Computed values

r²SCAN gives SrGe3S4 in Pm an electrons per atom (filled shells, Ge 4s) of 1.7, a band centre from the valence band top (filled shells, Ge 4s) of -7.00 eV, an electrons per atom (filled shells, Ge 4p) of 2.0, an electrons per atom (filled shells, S 3p) of 4.7 and a band centre from the valence band top (filled shells, S 3p) of -3.02 eV.
r²SCAN predicts that F2 Na1 O2 Sb1 in P2_1/c, no. 14 has an electrons per atom (filled shells, F 2p) of 5.7 and a band centre from the valence band top (filled shells, F 2p) of -3.07 eV.
r²SCAN gives KLiZnP2O7 in Pmc21 an electrons per atom (filled shells, O 2p) of 5.1 and a band centre from the valence band top (filled shells, O 2p) of -2.74 eV.
r²SCAN predicts that V4CuGaC2 in P-6m2 has an electrons per atom (filled shells, V 3d) of 3.9, a band centre from the Fermi level (filled shells, V 3d) of -2.61 eV, an electrons per atom (filled shells, Cu 3d) of 9.7, a band centre from the Fermi level (filled shells, Cu 3d) of -3.07 eV, an electrons per atom (filled shells, Ga 4s) of 1.1 and a band centre from the Fermi level (filled shells, Ga 4s) of -6.64 eV.
r²SCAN predicts that Ag2TiV2Se6 in C2/m has an electrons per atom (filled shells, Ag 4d) of 9.8, a band centre from the Fermi level (filled shells, Ag 4d) of -3.93 eV, an electrons per atom (filled shells, Ti 3d) of 2.7, a band centre from the Fermi level (filled shells, Ti 3d) of -2.90 eV, an electrons per atom (filled shells, V 3d) of 3.7 and a band centre from the Fermi level (filled shells, V 3d) of -1.69 eV.
r²SCAN predicts that F8 Pb2 Pt1 in C2/m, no. 12 has an electrons per atom (filled shells, F 2p) of 5.6 and a band centre from the valence band top (filled shells, F 2p) of -3.43 eV.
r²SCAN gives Ce2 Cl2 O17 Te7 in P2/c, no. 13 an electrons per atom (filled shells, Ce 5d) of 1.4, a band centre from the valence band top (filled shells, Ce 5d) of -3.31 eV, an electrons per atom (filled shells, Ce 4f) of 0.9, a band centre from the valence band top (filled shells, Ce 4f) of -1.85 eV, an electrons per atom (filled shells, Te 5s) of 1.4 and a band centre from the valence band top (filled shells, Te 5s) of -8.20 eV.
r²SCAN predicts that SrBiF7 in P21/m has an electrons per atom (filled shells, Bi 6s) of 0.9, a band centre from the valence band top (filled shells, Bi 6s) of -8.00 eV, an electrons per atom (filled shells, Bi 6p) of 0.8, a band centre from the valence band top (filled shells, Bi 6p) of -3.62 eV, an electrons per atom (filled shells, F 2p) of 5.6 and a band centre from the valence band top (filled shells, F 2p) of -1.46 eV.
r²SCAN predicts that Ag2 F7 V1 in C2/c, no. 15 has an electrons per atom (filled shells, Ag 4d) of 9.8, a band centre from the valence band top (filled shells, Ag 4d) of -1.53 eV, an electrons per atom (filled shells, V 3d) of 2.6, a band centre from the valence band top (filled shells, V 3d) of -6.41 eV, an electrons per atom (filled shells, F 2p) of 5.5 and a band centre from the valence band top (filled shells, F 2p) of -4.74 eV.
r²SCAN predicts that ZrCo2B2 in I4/mmm has an electrons per atom (filled shells, Zr 4d) of 2.9, a band centre from the Fermi level (filled shells, Zr 4d) of -3.22 eV, an electrons per atom (filled shells, Co 3d) of 7.8, a band centre from the Fermi level (filled shells, Co 3d) of -2.27 eV, an electrons per atom (filled shells, B 2p) of 2.7 and a band centre from the Fermi level (filled shells, B 2p) of -3.79 eV.
r²SCAN gives Au1 Cu1 La2 Pt1 in P2_1/m, no. 11 an electrons per atom (filled shells, La 5d) of 2.2, a band centre from the Fermi level (filled shells, La 5d) of -2.56 eV, an electrons per atom (filled shells, La 4f) of 0.2, a band centre from the Fermi level (filled shells, La 4f) of -2.43 eV, an electrons per atom (filled shells, Pt 5d) of 8.9 and a band centre from the Fermi level (filled shells, Pt 5d) of -3.59 eV.
r²SCAN predicts that Ti3S4 in Cmmm has an electrons per atom (filled shells, Ti 3d) of 2.8, a band centre from the Fermi level (filled shells, Ti 3d) of -3.08 eV, an electrons per atom (filled shells, S 3p) of 4.7 and a band centre from the Fermi level (filled shells, S 3p) of -4.71 eV.
r²SCAN gives ordered Sr0.5Ca0.5GeO3 in C2/c, no. 15 an electrons per atom (filled shells, Ge 4s) of 0.5, a band centre from the valence band top (filled shells, Ge 4s) of -7.05 eV, an electrons per atom (filled shells, Ge 4p) of 1.0, a band centre from the valence band top (filled shells, Ge 4p) of -3.84 eV, an electrons per atom (filled shells, O 2p) of 5.1 and a band centre from the valence band top (filled shells, O 2p) of -2.16 eV.
r2SCAN+U gives CoRuF5 in C2/c an electrons per atom (filled shells, Co 3d) of 7.1, a band centre from the valence band top (filled shells, Co 3d) of -4.00 eV, an electrons per atom (filled shells, Ru 4d) of 6.0, a band centre from the valence band top (filled shells, Ru 4d) of -2.42 eV, an electrons per atom (filled shells, F 2p) of 5.6 and a band centre from the valence band top (filled shells, F 2p) of -5.77 eV.
r²SCAN predicts that Al4 Ga2 Zn5 in C2/m, no. 12 has an electrons per atom (filled shells, Al 3p) of 2.4 and a band centre from the Fermi level (filled shells, Al 3p) of -3.98 eV.
r²SCAN gives Co1 Ge1 Li1 Ti1 in F-43m, no. 216 an electrons per atom (filled shells, Ti 3d) of 3.0, a band centre from the valence band top (filled shells, Ti 3d) of -1.50 eV, an electrons per atom (filled shells, Co 3d) of 8.0, a band centre from the valence band top (filled shells, Co 3d) of -1.42 eV, an electrons per atom (filled shells, Ge 4s) of 1.4 and a band centre from the valence band top (filled shells, Ge 4s) of -9.19 eV.
r2SCAN+rVV10 gives Ga1 P1 Te2 Y4 in P2/m, no. 10 an electrons per atom (filled shells, Y 4d) of 2.0, an electrons per atom (filled shells, Ga 4s) of 1.2, a band centre from the Fermi level (filled shells, Ga 4s) of -5.91 eV, an electrons per atom (filled shells, Ga 4p) of 2.5, a band centre from the Fermi level (filled shells, Ga 4p) of -1.00 eV and an electrons per atom (filled shells, P 3p) of 4.0.
r²SCAN gives CoRhAs in Pnma an electrons per atom (filled shells, Co 3d) of 7.9, a band centre from the Fermi level (filled shells, Co 3d) of -2.08 eV, an electrons per atom (filled shells, Rh 4d) of 8.3, a band centre from the Fermi level (filled shells, Rh 4d) of -2.78 eV, an electrons per atom (filled shells, As 4s) of 1.5 and a band centre from the Fermi level (filled shells, As 4s) of -13.01 eV.
r²SCAN predicts that C2 La2 Mn2 N1 in C2/m, no. 12 has an electrons per atom (filled shells, C 2p) of 3.3, a band centre from the Fermi level (filled shells, C 2p) of -3.19 eV, an electrons per atom (filled shells, N 2p) of 4.0 and a band centre from the Fermi level (filled shells, N 2p) of -4.55 eV.
r²SCAN gives Al5 Nb1 Rh4 in P4/mmm, no. 123 an electrons per atom (filled shells, Nb 4d) of 4.4, a band centre from the Fermi level (filled shells, Nb 4d) of -2.27 eV, an electrons per atom (filled shells, Rh 4d) of 8.5, a band centre from the Fermi level (filled shells, Rh 4d) of -3.53 eV, an electrons per atom (filled shells, Al 3p) of 2.0 and a band centre from the Fermi level (filled shells, Al 3p) of -4.50 eV.
r2SCAN+U+rVV10 gives H4 Li1 O14 P4 V1 in P-1, no. 2 an electrons per atom (filled shells, V 3d) of 3.0, a band centre from the valence band top (filled shells, V 3d) of -2.13 eV, an electrons per atom (filled shells, H 1s) of 0.3, a band centre from the valence band top (filled shells, H 1s) of -8.85 eV, an electrons per atom (filled shells, P 3p) of 1.0 and a band centre from the valence band top (filled shells, P 3p) of -6.96 eV.
r²SCAN gives Co10 Cr1 Mn4 Si5 in R-3m, no. 166 an electrons per atom (filled shells, Si 3p) of 3.2 and a band centre from the Fermi level (filled shells, Si 3p) of -4.76 eV.
r2SCAN+rVV10 gives hexagonal LaBr3 in P63/m an electrons per atom (filled shells, La 5d) of 1.6, an electrons per atom (filled shells, La 4f) of 0.2, a band centre from the valence band top (filled shells, La 4f) of -1.19 eV, an electrons per atom (filled shells, Br 4p) of 5.4 and a band centre from the valence band top (filled shells, Br 4p) of -1.56 eV.
r2SCAN+rVV10 gives Cl4 Li1 Tl1 Zn1 in P2_1/m, no. 11 an electrons per atom (filled shells, Tl 6s) of 2.0, a band centre from the valence band top (filled shells, Tl 6s) of -2.63 eV, an electrons per atom (filled shells, Tl 6p) of 0.7, an electrons per atom (filled shells, Zn 3d) of 10, a band centre from the valence band top (filled shells, Zn 3d) of -5.07 eV and an electrons per atom (filled shells, Cl 3p) of 5.6.
r²SCAN predicts that Al9 La1 Sr2 in R-3m, no. 166 has an electrons per atom (filled shells, La 5d) of 2.3, a band centre from the Fermi level (filled shells, La 5d) of -2.11 eV, an electrons per atom (filled shells, La 4f) of 0.2, a band centre from the Fermi level (filled shells, La 4f) of -1.36 eV, an electrons per atom (filled shells, Al 3p) of 2.3 and a band centre from the Fermi level (filled shells, Al 3p) of -3.17 eV.
r²SCAN gives Y4RhSe2S in P2/m an electrons per atom (filled shells, Y 4d) of 2.0, a band centre from the Fermi level (filled shells, Y 4d) of -3.13 eV, an electrons per atom (filled shells, Rh 4d) of 8.4, a band centre from the Fermi level (filled shells, Rh 4d) of -2.60 eV, an electrons per atom (filled shells, Se 4p) of 4.7 and a band centre from the Fermi level (filled shells, Se 4p) of -4.58 eV.
r²SCAN gives As2 Ca1 Pt2 Zr1 in P6_3/mmc, no. 194 an electrons per atom (filled shells, As 4p) of 4.0 and a band centre from the Fermi level (filled shells, As 4p) of -3.57 eV.
r²SCAN predicts that Nb4InC2As in P-6m2 has an electrons per atom (filled shells, Nb 4d) of 4.1, a band centre from the Fermi level (filled shells, Nb 4d) of -3.39 eV, an electrons per atom (filled shells, In 5s) of 1.1, a band centre from the Fermi level (filled shells, In 5s) of -5.91 eV, an electrons per atom (filled shells, In 5p) of 2.1 and a band centre from the Fermi level (filled shells, In 5p) of -3.11 eV.
r²SCAN predicts that Au3 Nb2 in I4/mmm, no. 139 has an electrons per atom (filled shells, Nb 4d) of 4.3, a band centre from the Fermi level (filled shells, Nb 4d) of -2.30 eV, an electrons per atom (filled shells, Au 5d) of 9.6 and a band centre from the Fermi level (filled shells, Au 5d) of -5.08 eV.
r²SCAN gives B4 Hf1 Ni4 in P4_2/nmc, no. 137 an electrons per atom (filled shells, Hf 5d) of 2.9, a band centre from the Fermi level (filled shells, Hf 5d) of -3.49 eV, an electrons per atom (filled shells, Ni 3d) of 8.7, a band centre from the Fermi level (filled shells, Ni 3d) of -2.96 eV, an electrons per atom (filled shells, B 2p) of 2.7 and a band centre from the Fermi level (filled shells, B 2p) of -5.03 eV.
r²SCAN predicts that ordered In0.125Ga0.75Al0.125 in P4/mmm, no. 123 has an electrons per atom (filled shells, In 5s) of 1.1, a band centre from the Fermi level (filled shells, In 5s) of -4.76 eV, an electrons per atom (filled shells, In 5p) of 1.7, a band centre from the Fermi level (filled shells, In 5p) of -4.52 eV, an electrons per atom (filled shells, Ga 4s) of 1.2 and a band centre from the Fermi level (filled shells, Ga 4s) of -5.24 eV.
r²SCAN predicts that Nb3CoAl3Ge2 in P-62m has an electrons per atom (filled shells, Nb 4d) of 4.5, a band centre from the Fermi level (filled shells, Nb 4d) of -2.37 eV, an electrons per atom (filled shells, Co 3d) of 8.1, a band centre from the Fermi level (filled shells, Co 3d) of -1.85 eV, an electrons per atom (filled shells, Al 3p) of 2.1 and a band centre from the Fermi level (filled shells, Al 3p) of -4.13 eV.